DFT results

formula	space group	case	functional	remark	result
trigonal GeSi<sub>2</sub>	P-3m1, no. 164	+1.5% isotropic strain within the (0001) plane	r²SCAN	without LO-TO splitting	highest phonon wavenumber at q = 0 (without LO–TO splitting) 479 cm^-1
monoclinic Ti<sub>6</sub>Zr<sub>2</sub>HfCN<sub>2</sub>	Cm, no. 8	-	HSE	-	computed energy band gap 0.00 eV
tetragonal AgCaO<sub>2</sub>	P4/mmm, no. 123	-	GGA-PBEsol	without LO-TO splitting	highest phonon wavenumber at q = 0 (without LO–TO splitting) 629 cm^-1
NbCoGe	F-43m	-	DFT-LDA	-	average volume per atom 14.6 Å3/atom
Ca2Pb3O8	C2/m	-	GGA-PBEsol	-	enthalpy of formation -1.61 eV atom⁻¹
orthorhombic MgSrGe	Pnma, no. 62	-	r²SCAN	-	average volume per atom 25.7 Å3/atom
Ti2Pd2Zn2InAl	P-4m2	-	HSE	-	average DOS within approximately ±0.2 eV of the Fermi level 0.362 states/eV per atom
orthorhombic AlCuTa	Imma, no. 74	-	EAM (force field)	doubtful: it relaxed to a cell whose proportions differ from the given one's by over 8%; without LO-TO splitting	highest phonon wavenumber at q = 0 (without LO–TO splitting) 445 cm^-1
CsRbK2ZnAs2	R3m, No. 160	-	M05-2X	-	computed minimum direct energy gap 3.144 eV
tetragonal GaAl<sub>2</sub>CuLa	I4mm, no. 107	-	HSE	-	average volume per atom 19.4 Å3/atom
orthorhombic PtK<sub>2</sub>S<sub>2</sub>	Immm, no. 71	-	RPA@r2SCAN	-	enthalpy of formation -1.14 eV atom⁻¹
tetragonal CdSnSe<sub>2</sub>	P-4m2, no. 115	-	vdW-DF-C09	-	enthalpy of formation -0.33 eV atom⁻¹
Sr2AlNbO6	Fm-3m	+2% biaxial strain in the (111) plane	PET-OMAD-S (machine-learned potential)	-	average volume per atom 12.1 Å3/atom
cubic AlPtIrMn	F-43m, no. 216	-	r²SCAN	-	crystallographic density D<sub>x</sub> 13.75 g/cm^3; ⟨d<sub>NN</sub>⟩ 2.640 Å; cell length a 6.097 Å; Ir-site bond length averaged over the 8 nearest neighbours 2.640 Å
Si2SnGe	Cc	-1% uniaxial strain along [001]	r²SCAN	-	average volume per atom 23.8 Å3/atom
cubic InNaRb<sub>2</sub>Cl<sub>6</sub>	Fm-3m, no. 225	-	r²SCAN	-	computed minimum direct energy gap 3.829 eV